DFT results

Q: What does r²SCAN+rVV10 give for the point defect S_{Te} (next to 3 W) in W₃MoSe₅Te₃ in P1 (1 in every 12 substituted)?
A: The cell parameter a is 3.373 angstrom, the unit-cell parameter b is 5.833 angstrom, the c-axis length is 14.11 angstrom, the average distance from the impurity site to the 3 nearest atoms is 2.415 angstrom and the relative change in volume per atom is -0.910 %.

Q: What does DFT-PBEsol give for a film with its surfaces parallel to the (001) planes of Au₆Ag₅In (thickness ≈ 12 Å, indexed as {110} in the underlying tetragonal cell)?
A: The cell parameter a is 4.133 angstrom, the unit-cell parameter b is 8.169 angstrom, the ⟨dNN⟩ is 2.847 angstrom and the out-of-plane distance between the outermost atoms is 10.29 angstrom.

Q: What does DFT-r2SCAN give for Hf5Si4 in P41212?
A: The cell parameter a is 7.038 angstrom and the c-axis length is 12.83 angstrom.
Experimentally, it has a = 7.039, c = 12.83 Å (Zr5Si4 type).

Q: What does DFT-HSE06 give for RbInS₂ in R3̄m?
A: The cell parameter a is 6.800 angstrom, the unit-cell parameter b is 3.926 angstrom, the c-axis length is 7.920 angstrom, the ρ is 4.335 g/cc, the ⟨dNN⟩ is 2.823 angstrom and the average bond length from S to its 3 closest atoms is 2.666 angstrom.

Task: estimate the DFT-r2SCAN result for ScPt₂Zn₂Ga₂ in R3̄m.
Answer: cell parameter a 4.355 angstrom, c-axis length 20.79 angstrom, ρ 10.29 g/cc, ⟨dNN⟩ 2.562 angstrom and shortest interatomic distance 2.517 angstrom

Q: What does DFT-r2SCAN give for AgIn3As2Te2 in P-4m2?
A: The cell parameter a is 4.437 angstrom and the c-axis length is 12.70 angstrom.

Q: What does DFT-PBEsol give for a film with its surfaces parallel to the (110) planes of Y₈RuCu₂ (ca. 10 Å thick, in the ordered crystal's own setting)?
A: The cell parameter a is 6.615 angstrom, the unit-cell parameter b is 8.868 angstrom, the ⟨dNN⟩ is 2.735 angstrom and the out-of-plane distance between the outermost atoms is 8.977 angstrom.

Task: estimate the DFT-r2SCAN result for In₄Al₂P₃As₃ in P3m1.
Answer: cell parameter a 4.146 angstrom and c-axis length 20.32 angstrom